Computed values

At the r2SCAN+rVV10 level, MgZnSeS (P3m1, no. 156) shows a net spin moment of 0.00 μ_B/atom.
According to PBEsol, the (111) surface plane of La2SnSb (Cmcm, no. 63) has a work function of 3.56 eV.
According to r2SCAN+rVV10, Cu2ZnSiTe2S2 (Fmm2, no. 42) has a formation enthalpy of -0.37 eV per atom.
According to r2SCAN+rVV10, the (331) surface of Sc2OsZn (Fm-3m) has a work function of 3.67 eV.